Simulation summary

[PBEsol+DMFT] FeCoPtNi₅ (P4/mmm): maximum long-time d-shell magnetic moment in the paramagnetic phase = 2.513 μB, largest instantaneous d-electron local moment = 2.741 μB
[PBEsol+DMFT] HfMoFe₄ (F4̄3m): maximum long-time d-shell magnetic moment in the paramagnetic phase = 1.001 μB, largest instantaneous d-electron local moment = 2.068 μB
[PBEsol+DMFT] MgRh₄NiIn₂ (P4/mmm), neutral Ni vacancy, periodic cell with 32 atoms: maximum long-time d-shell magnetic moment in the paramagnetic phase = 0.714 μB, largest instantaneous d-electron local moment = 1.146 μB
[PBEsol+DMFT] Rh₈Co(100) surface (I4/mmm), film thickness 8.0 Å (remark: not the ground state): maximum long-time d-shell magnetic moment in the paramagnetic phase = 1.069 μB, largest instantaneous d-electron local moment = 1.779 μB, quasiparticle mass enhancement 1/Z = 1.550
[PBEsol+DMFT] nickel perrhenate (NiRe₂O₈) (P3̄m1), neutral O vacancy (1-fold site), periodic cell with 33 atoms: maximum long-time d-shell magnetic moment in the paramagnetic phase = 1.812 μB, largest instantaneous d-electron local moment = 1.878 μB
[PBEsol+DMFT] Mn2Rh6B (Fm-3m), neutral B vacancy, 36-atom cell: maximum long-time d-shell magnetic moment in the paramagnetic phase = 3.907 μB, largest instantaneous d-electron local moment = 4.027 μB
[PBEsol+DMFT] MgAgAs-type TiPtGe: maximum long-time d-shell magnetic moment in the paramagnetic phase = 0.046 μB, largest instantaneous d-electron local moment = 1.557 μB
[PBEsol+DMFT] SrMnGe(100) surface (P4/nmm), film thickness 7.9 Å: maximum long-time d-shell magnetic moment in the paramagnetic phase = 2.578 μB, largest instantaneous d-electron local moment = 2.966 μB
[PBEsol+DMFT] Co3PtNi2, (001) film, about 10 Å thick, with Fe for the outermost Co: maximum long-time d-shell magnetic moment in the paramagnetic phase = 2.788 μB, largest instantaneous d-electron local moment = 2.925 μB
[PBEsol+DMFT] MnRh₅In₄(110) surface (P4/mmm), film thickness 4.5 Å: maximum long-time d-shell magnetic moment in the paramagnetic phase = 3.961 μB, largest instantaneous d-electron local moment = 4.066 μB
[PBEsol+DMFT] CaFe2SiP, (100) film, about 8 Å thick, with Ba for the outermost Ca: maximum long-time d-shell magnetic moment in the paramagnetic phase = 1.315 μB, largest instantaneous d-electron local moment = 1.989 μB, quasiparticle mass enhancement 1/Z = 2.578
[PBEsol+DMFT] CoCr₂Se₄(110) surface (C2/m), film thickness 6.8 Å: maximum long-time d-shell magnetic moment in the paramagnetic phase = 3.536 μB, largest instantaneous d-electron local moment = 3.744 μB
[PBEsol+DMFT] Zr₆VTe₂ (P6̄2m), Br replacing Te, 16.7% Br-doped: maximum long-time d-shell magnetic moment in the paramagnetic phase = 0.302 μB, largest instantaneous d-electron local moment = 1.929 μB
[PBEsol+DMFT] Mn₄AlZn₃ (Im3̄m): maximum long-time d-shell magnetic moment in the paramagnetic phase = 2.692 μB, largest instantaneous d-electron local moment = 3.035 μB
[PBEsol+DMFT] Fe2Ir (C2/m), (100) surface, 12.5 Å film: maximum long-time d-shell magnetic moment in the paramagnetic phase = 2.761 μB, largest instantaneous d-electron local moment = 2.923 μB
[PBEsol+DMFT] Ni₂As(111) surface (Fm3̄m), film thickness 9.3 Å: maximum long-time d-shell magnetic moment in the paramagnetic phase = 0.086 μB, largest instantaneous d-electron local moment = 1.011 μB, quasiparticle mass enhancement 1/Z = 1.379